Computed values

According to HSE06, C on Se's site in MgZn3Se4 (space group P-43m) (an ordered alloy) (remark: a charge may not be stable; a further charge may be stable) has a maximum stable charge state, q_max of 3 e.